crystal & symmetry & case & expt. & functional & remark & result \\
\hline
BiFeO$_{3}$ (bismuth iron oxide) & R3c & -1% biaxial strain in the (0001) plane & BiFeO3 (perovskite): saturation moment per atom = 0.01 μB (in a saturating field, 5 K, weak ferromagnetism of canted antiferromagnet, epitaxial film, SQUID magnetometry) & DFT (r2SCAN) & not the ground state & magnetization M 0.92 Bohr magnetons per atom \\
CaCuGaP$_{2}$ & I$\bar{4}$m2 & - & - & DFT-PBEsol & - & E$_{form}$ -0.52 eV atom⁻¹ \\